Calculated properties

formula & symmetry & theory & result \\
\hline
SnTlBrF2 & Ima2 & r2SCAN+rVV10 & volumetric mass density 5.99 g/cm3; E_compound − E_competing phases 108 meV atom⁻¹; cohesion energy 3.55 eV atom⁻¹ \\
Heusler BiPd2Dy & - & r2SCAN & volumetric mass density 11.91 g/cm3; E_compound − E_competing phases 112 meV atom⁻¹; density of states at the Fermi energy 0.27 per eV per atom \\
Ca3AsCl3 & Pm-3m & r2SCAN & volumetric mass density 2.64 g/cm3; E_compound − E_competing phases -27 meV atom⁻¹; cohesion energy 4.17 eV atom⁻¹ \\
TlNa3F6 & R3 & r2SCAN & volumetric mass density 4.50 g/cm3; E_compound − E_competing phases 3 meV atom⁻¹; cohesion energy 3.67 eV atom⁻¹ \\